Simulation summary

- La4Pb3 (space group I-43d): r2SCAN calculated band gap 0.00 eV
- Pd2BiPo (space group P-6m2): r2SCAN+rVV10 calculated band gap 0.00 eV
- TiTaC2 (space group R-3m), neutral C vacancy, C-rich: r2SCAN defect formation energy 0.73 eV
- PdBe2 (space group Fd-3m), (111) surface: RPBE adsorption energy of CH3 by RPBE -0.01 eV
- ScMgCo4B4 (space group P21/m): r2SCAN density 5.87 g/cm³, energy above competing phases 17 meV/atom, cohesive energy 5.31 eV/atom, states at Fermi level 0.32 per eV per atom
- Ta3C (space group R-3m): r2SCAN bulk modulus 243 GPa
- Ba8Sr7MoO4(O2)14 (space group P1): r2SCAN net moment 0.00 μB per atom
- VW2B4 (space group Immm): r2SCAN elongation of the equilibrium shape 1.06, flatness of the equilibrium shape 1.11, share of the equilibrium shape on its main form of face 62.6 %, mean surface energy of the equilibrium shape 2.33 J/m², formation energy of a 5 nm particle -0.341 eV per atom
- La7HoAg8O16 (space group P-1): r2SCANh (remark: 4f moments left out) net moment 0.00 μB per atom
- SrBi2O(BO3)2 (space group P63/m): r2SCAN elongation of the equilibrium shape 1, flatness of the equilibrium shape 2.84, share of the equilibrium shape on its main form of face 59 %, mean surface energy of the equilibrium shape 0.46 J/m², formation energy of a 5 nm particle -2.183 eV per atom, sphericity of the equilibrium shape 0.75
- tetragonal KN3: r2SCAN+rVV10, without spin-orbit coupling, over all directions mean electron mass 1.24 electron masses
- Y2Mg3In3 (space group Pmmm): r2SCAN+rVV10 energy of formation -0.43 eV per atom